First-principles data

At the binary-encounter-Bethe (BEB) theory on Hartree-Fock orbitals with an ωB97M-V threshold level, gaseous MoOCl(NEt2) (name: chloro(diethylamido)oxomolybdenum) (remark: not checked against measurements; its ionization threshold is unsure; Hartree-Fock's electronic state may differ from DFT's; a ground state's spin is unsure) shows a total electron-impact ionization cross section at 50 eV of 19.0 Å², a total electron-impact ionization cross section at 70 eV of 20.5 Å², a total electron-impact ionization cross section at 100 eV of 20.2 Å², a total electron-impact ionization cross section at 200 eV of 16.4 Å², a total electron-impact ionization cross section at 500 eV of 9.76 Å² and a total electron-impact ionization cross section at 1000 eV of 5.95 Å².
According to binary-encounter-Bethe (BEB) theory on Hartree-Fock orbitals with an ωB97M-V threshold, gaseous Ni(CO)2(PH3) (name: dicarbonyl(phosphine)nickel) (remark: not checked against measurements; its ionization threshold is unsure; Hartree-Fock's electronic state may differ from DFT's) has a total electron-impact ionization cross section at 50 eV of 10.8 Å², a total electron-impact ionization cross section at 70 eV of 12.1 Å², a total electron-impact ionization cross section at 100 eV of 12.4 Å², a total electron-impact ionization cross section at 200 eV of 11.0 Å², a total electron-impact ionization cross section at 500 eV of 7.15 Å² and a total electron-impact ionization cross section at 1000 eV of 4.55 Å².
At the binary-encounter-Bethe (BEB) theory on Hartree-Fock orbitals with an ωB97M-V threshold level, gaseous MoCp2Me2 (name: bis(cyclopentadienyl)dimethylmolybdenum) (remark: not checked against measurements; Hartree-Fock's electronic state may differ from DFT's) shows a total electron-impact ionization cross section at 50 eV of 32.5 Å², a total electron-impact ionization cross section at 70 eV of 34.1 Å², a total electron-impact ionization cross section at 100 eV of 33.0 Å², a total electron-impact ionization cross section at 200 eV of 25.9 Å², a total electron-impact ionization cross section at 500 eV of 15.1 Å² and a total electron-impact ionization cross section at 1000 eV of 9.15 Å².
At the binary-encounter-Bethe (BEB) theory on Hartree-Fock orbitals with an ωB97M-V threshold level, gaseous ZrMe(OMe) (name: methoxo(methyl)zirconium) (remark: not checked against measurements; Hartree-Fock's electronic state may differ from DFT's; a ground state's spin is unsure) shows a total electron-impact ionization cross section at 50 eV of 12.5 Å², a total electron-impact ionization cross section at 70 eV of 12.9 Å², a total electron-impact ionization cross section at 100 eV of 12.5 Å², a total electron-impact ionization cross section at 200 eV of 9.80 Å², a total electron-impact ionization cross section at 500 eV of 5.74 Å² and a total electron-impact ionization cross section at 1000 eV of 3.48 Å².
At the binary-encounter-Bethe (BEB) theory on Hartree-Fock orbitals with an ωB97M-V threshold level, gaseous Ge(OMe) (name: methoxogermanium) (remark: not checked against measurements) shows a total electron-impact ionization cross section at 50 eV of 7.82 Å², a total electron-impact ionization cross section at 70 eV of 8.08 Å², a total electron-impact ionization cross section at 100 eV of 7.73 Å², a total electron-impact ionization cross section at 200 eV of 6.02 Å², a total electron-impact ionization cross section at 500 eV of 3.50 Å² and a total electron-impact ionization cross section at 1000 eV of 2.11 Å².
At the binary-encounter-Bethe (BEB) theory on Hartree-Fock orbitals with an ωB97M-V threshold level, gaseous Zn(tBu)2 (name: bis(tert-butyl)zinc) (remark: not checked against measurements) shows a total electron-impact ionization cross section at 50 eV of 23.0 Å², a total electron-impact ionization cross section at 70 eV of 24.5 Å², a total electron-impact ionization cross section at 100 eV of 23.9 Å², a total electron-impact ionization cross section at 200 eV of 19.2 Å², a total electron-impact ionization cross section at 500 eV of 11.5 Å² and a total electron-impact ionization cross section at 1000 eV of 7.09 Å².
At the binary-encounter-Bethe (BEB) theory on Hartree-Fock orbitals with an ωB97M-V threshold level, gaseous Mo(C4H6)(CO)3 (name: (butadiene)tricarbonylmolybdenum) (remark: not checked against measurements; Hartree-Fock's electronic state may differ from DFT's) shows a total electron-impact ionization cross section at 50 eV of 20.9 Å², a total electron-impact ionization cross section at 70 eV of 22.5 Å², a total electron-impact ionization cross section at 100 eV of 22.3 Å², a total electron-impact ionization cross section at 200 eV of 18.3 Å², a total electron-impact ionization cross section at 500 eV of 11.0 Å² and a total electron-impact ionization cross section at 1000 eV of 6.75 Å².
At the binary-encounter-Bethe (BEB) theory on Hartree-Fock orbitals with an ωB97M-V threshold level, gaseous Sn(OEt) (name: ethoxotin) (remark: not checked against measurements) shows a total electron-impact ionization cross section at 50 eV of 10.9 Å², a total electron-impact ionization cross section at 70 eV of 11.2 Å², a total electron-impact ionization cross section at 100 eV of 10.7 Å², a total electron-impact ionization cross section at 200 eV of 8.34 Å², a total electron-impact ionization cross section at 500 eV of 4.82 Å² and a total electron-impact ionization cross section at 1000 eV of 2.91 Å².